Crystal	Theory	Remark	Exchange frequency per pathway with a surface atom at 25 °C [s⁻¹]	Exchange frequency per pathway with a surface atom at 100 °C [s⁻¹]	Exchange frequency per pathway with a surface atom at 250 °C [s⁻¹]	Exchange frequency per pathway with a surface atom at 400 °C [s⁻¹]
single W adatom on the Ta(110) surface alloy with 25 at.% Ru in the outermost layer	transition-state theory on RPBE with r2SCAN+rVV10's prefactor	not checked against measurements; the added element's arrangement is assumed; the prefactor is assumed, and may be tenfold off	9.6e-06	0.033	350	60000
single Ti atom adsorbed on Pt(100)	transition-state theory on r2SCAN+rVV10	this method missed its lab check on barriers; the adatom is metastable, as it's lower once it enters or rearranges the surface; the prefactor is assumed, and may be tenfold off	2600	180000	2.3e+07	3.3e+08
single W adatom on the Mo(110) surface alloy with 25 at.% Mn in the outermost layer	transition-state theory on r2SCAN+rVV10 with PBEsol's prefactor	not checked against measurements; the added element's arrangement is assumed; the prefactor is assumed, and may be tenfold off	7.1e-25	1.5e-17	3.4e-09	0.00015
single W adatom on the Cu(111) surface alloy with 25 at.% Al in the outermost layer	transition-state theory on r2SCAN+rVV10	not checked against measurements; functionals disagree on its spin; the added element's arrangement is assumed; the prefactor is assumed, and may be tenfold off	0.40	130	95000	3.7e+06